Simulation summary

Crystal & Case & Theory & Remark & Result \\
\hline
4H-silicon carbide & Si-site Y (Y_{Si}), 4H, Si(k) site, q = -1, free-carrier scattering neglected, directionally averaged & PBEsol (partly with r²SCAN force constants) + T-matrix and Boltzmann transport & the same calculation in r2SCAN missed its lab check on dopants that give free carriers; the defect's scattering is probably a little low; rough, as it's largely extrapolated to long waves; from a small supercell, whose images affect the defect strongly & phonon heat conductivity for 1 × 10²¹ defects per cubic centimeter at 300 K 51.4 W/mK \\
monoclinic P21/c Hf0.5Zr0.5O2 co-doped with Al (12.5%) and W (6.25%) on the cation sublattice & zero pressure, one Hf13Zr13Al4W2O64 SQS & HSE06 & not checked against measurements & mean optical dielectric constant 4.35 \\
amorphous Al2O3 with 7.2 OH per nm² & reaction Ta(NMe2)5 → Ta(NMe2)4* + NMe2* (Ta(NMe2)5 = pentakis(dimethylamido)tantalum), 1.11 nm² cell, gas at 10 Pa & transition-state theory on HSE06-D3(BJ)//r²SCAN+rVV10 & r2SCAN+rVV10 missed its lab check on sticking probabilities; a higher saddle may lie on the way; a lower path may exist; crowded by its periodic images; includes a rearrangement of the surface; one patch of a glass that a learned potential made; other bonds change too; the slab has a lower form; with estimated vibrations & log10 of net reaction events per site per second at 150 °C, disregarding competing reactions -21.0; log10 of net reaction events per site per second at 250 °C, disregarding competing reactions -17.2; log10 of net reaction events per site per second at 350 °C, disregarding competing reactions -15.0; log10 of net reaction events per site per second at 450 °C, disregarding competing reactions -13.3 \\
amorphous phase of In-Ga-Zn-O with 1:2:1 cation stoichiometry & In atom (neighbours O at 2.04, 2.07, 2.12, 2.15 and 2.18 Å; nearest metal In at 3.14 Å; 2.37 Å from the defect) at an O vacancy (charge +2; the missing O was bonded to 2 In and 1 Ga; nearest metals In at 2.4 Å, Ga at 2.6 Å, Ga at 2.8 Å, In at 3.0 Å and Ga at 3.2 Å) & HSE06 on r²SCAN geometries & such values missed their lab check, which had only other elements; a learned potential made the glass & ¹¹⁵In NMR quadrupolar coupling parameter C_Q -207 MHz; asymmetry parameter η of the electric field gradient tensor 0.81 \\